Simulation summary

crystal, symmetry, functional, volume [Å³/atom]
ordered Hf2.5Zr0.5O, "C2, monoclinic", SG4, 16.8
Cl2 Se2 Zr1, "C2/m, monoclinic", HSE06+D3, 25.6